First-principles data

Within ωB97M-V/SMD//B3LYP-D4 with 12 explicit outer waters plus a DLPNO-CCSD(T) correction found without them, the aqueous equilibrium [Pb(C6H4O2)(H2O)2] ⇌ [Pb(C6H4O2)(OH)]⁻ + H2O + H⁺ (ligand, in any protonation state: catecholate) (remark: the same calculation in ωB97M-V/SMD missed its lab check; the method's mean absolute error on like measurements is 1.9 log units) is found to have a pKa at 25 °C of 10.6.